SnGeTe₄ (space group P3̄m1, No. 164) by rVV10 => minimum optical phonon frequency ω_min at the Γ point (imaginary modes negative) 40.18 1/cm
InGa₃Al₂N₆ (space group P4̄m2, No. 115), +3% (001) biaxial strain, out-of-plane dimension fixed by GGA-PBE => minimum optical phonon frequency ω_min at the Γ point (imaginary modes negative) 94.08 1/cm
WFe2B3 (space group Cmcm) by SevenNet-l3i5 (machine-learned potential) => minimum optical phonon frequency ω_min at the Γ point (imaginary modes negative) 93.97 1/cm
W3Fe (space group R-3m) by PET-OMat-S (machine-learned potential) => minimum optical phonon frequency ω_min at the Γ point (imaginary modes negative) 86.96 1/cm
Ta2AgAl (space group Pmmm) by PET-OMat-S (machine-learned potential) => minimum optical phonon frequency ω_min at the Γ point (imaginary modes negative) 54.72 1/cm
rock-salt YAs, -0.75% axial strain in the [001] direction by GGA-PBE => minimum optical phonon frequency ω_min at the Γ point (imaginary modes negative) 175.6 1/cm
Li₄OS (space group P4̄3m, No. 215) by PBEsol+D3(BJ) => minimum optical phonon frequency ω_min at the Γ point (imaginary modes negative) -90.30 1/cm
InWO₂ (space group R3̄m, No. 166) by PET-OMAD-S (machine-learned potential) => minimum optical phonon frequency ω_min at the Γ point (imaginary modes negative) -42.40 1/cm
FeCo7 (space group Fmmm) by EAM (force field) => minimum optical phonon frequency ω_min at the Γ point (imaginary modes negative) 117.9 1/cm
ZnSiN₂ (space group P3m1, No. 156), +2% (112̄0) biaxial strain by PET-MAD-S 1.6 (machine-learned potential) => minimum optical phonon frequency ω_min at the Γ point (imaginary modes negative) 178.5 1/cm
Al₄SbAs₃ (space group Amm2, No. 38) by GGA-PBEsol => minimum optical phonon frequency ω_min at the Γ point (imaginary modes negative) 52.72 1/cm
SnZnSe2 (space group R-3m) by GGA-PBE => minimum optical phonon frequency ω_min at the Γ point (imaginary modes negative) -108.8 1/cm
NbP (space group I41md), +2.25% biaxial strain in the (001) plane by r²SCAN => minimum optical phonon frequency ω_min at the Γ point (imaginary modes negative) 161.8 1/cm
PtPbCSn (space group P3m1, No. 156) by MACE-MPA-0 (machine-learned potential) => minimum optical phonon frequency ω_min at the Γ point (imaginary modes negative) 14.61 1/cm
TaSiC₂ (space group P3m1, No. 156) by GGA-PBEsol => minimum optical phonon frequency ω_min at the Γ point (imaginary modes negative) 139.0 1/cm
α-NiS, +1.2% (0001) biaxial strain by r²SCAN => minimum optical phonon frequency ω_min at the Γ point (imaginary modes negative) 90.99 1/cm
wurtzite GaN (space group P63mc), +2% biaxial strain in the (0001) plane by GGA-PBEsol => minimum optical phonon frequency ω_min at the Γ point (imaginary modes negative) 140.1 1/cm, mean electronic dielectric constant ε∞ 6.020, mean long-wavelength refractive index 2.454 [measured: unstrained GaN (P63mc): electronic permittivity 5.35; unstrained GaN (wurtzite, P63mc): refractive index 2.35 (at 1000 nm)]
SrHgPBr (space group Pmm2, No. 25), +1% axial strain in the [001] direction by GGA-PBE => minimum optical phonon frequency ω_min at the Γ point (imaginary modes negative) 34.08 1/cm
NbRuCo2 (space group Pmm2) by PET-OMat-S (machine-learned potential) => minimum optical phonon frequency ω_min at the Γ point (imaginary modes negative) 101.4 1/cm
CuAlS2 (space group P63/mmc), on the lattice of CuGaS2 by GGA-PBEsol => minimum optical phonon frequency ω_min at the Γ point (imaginary modes negative) 31.44 1/cm, mean electronic dielectric constant ε∞ 6.916, mean long-wavelength refractive index 2.630 [measured: unstrained CuAlS2 (chalcopyrite, I-42d): refractive index 2.4]
La₂TiMnO₆ (space group Fm3̄m, No. 225) by LDA => minimum optical phonon frequency ω_min at the Γ point (imaginary modes negative) -131.9 1/cm
LiSbBr₄ (space group R3̄m, No. 166) by vdW-DF-C09 => minimum optical phonon frequency ω_min at the Γ point (imaginary modes negative) 14.72 1/cm
rutile SnO₂, +1.2% (110) biaxial strain by GGA-PBE => minimum optical phonon frequency ω_min at the Γ point (imaginary modes negative) 119.6 1/cm
GaAlN₂ (space group P3m1, No. 156) by PBE+D3(BJ) => minimum optical phonon frequency ω_min at the Γ point (imaginary modes negative) 197.3 1/cm